Cs1 F4 Sb1 (C2) by LDA (remark: doubtful: it relaxed to a cell whose proportions differ from the given one's by over 8%) -> hole effective mass mh* harmonically averaged over directions 5.902 m₀
Cl6 Cs1 In1 Zn1 (P312) by PBEsol (remark: doubtful) -> hole effective mass mh* harmonically averaged over directions 2.976 m₀